With r2SCAN+rVV10, we obtain for BaAs$_2$ (Pc) a mass density of 5.40 g/cm^3, a ΔE vs. competing phases of -3 meV atom⁻¹ and an E$_{coh}$ of 3.77 eV atom⁻¹.
With r2SCAN+rVV10, we obtain for Cs3Bi7Se12 (Cm) a mass density of 6.43 g/cm^3, a ΔE vs. competing phases of 3 meV atom⁻¹ and an E$_{coh}$ of 3.12 eV atom⁻¹.